Calculated properties

* MgCd2ZnTe4 (space group P3m1): mTASK mean electron mass 0.20 m_e
* MgAu2SiS2Se2 (space group C2): MS0 mean electron mass 0.61 m_e
* monoclinic ruthenium tetroxide (space group #15), -3% (100) biaxial strain, out-of-plane dimension fixed: vdW-DF mean electron mass 2.38 m_e
* triclinic CdBiAsO5 (space group #2), under biaxial strain of +1.5% in the (001) plane: r²SCAN mean electron mass 1.15 m_e
* WMoO4 (space group Amm2): rev-vdW-DF2 (remark: doubtful) mean electron mass 0.64 m_e
* ScInO3 (space group Pmn21): GGA-PBEsol mean electron mass 0.33 m_e
* KAlSiO4 (space group I-4), -1.5% biaxial strain in the (001) plane, other dimensions held: optB88-vdW mean electron mass 0.50 m_e
* tetragonal Sc2VPO8 (space group #119): PBEsol+U mean electron mass 1.58 m_e
* elpasolite cesium sodium scandium chloride, under biaxial strain of -1% in the (001) plane: r²SCAN (remark: doubtful: the result may have an error that comes from the set-up or the analysis) mean electron mass 2.88 m_e
* trigonal Pb2Cd2SSe3 (space group #156): r²SCAN mean electron mass 0.38 m_e
* Sr5N2Se2 (space group C2/m), at 6 GPa: r²SCAN mean electron mass 0.30 m_e
* Ag2AlGaO4 (space group P2/m): SCAN mean electron mass 0.42 m_e
* monoclinic tristrontium tungstate (space group #12): r²SCAN mean electron mass 1.00 m_e
* vacancy-ordered double perovskite rubidium hexachloroplatinate, under biaxial strain of +0.5% in the (001) plane: MS-PBEl (remark: doubtful: the result may have an error that comes from the set-up or the analysis) mean electron mass 0.79 m_e
* monoclinic NaLiMgZrSe4 (space group #10), [100] axis strained uniaxially by -1.5%: AK13 (remark: doubtful) mean electron mass 0.68 m_e
* Cs2SnPbSe6 (space group P1), -1% biaxial strain in the (001) plane: GGA-PBEsol mean electron mass 0.51 m_e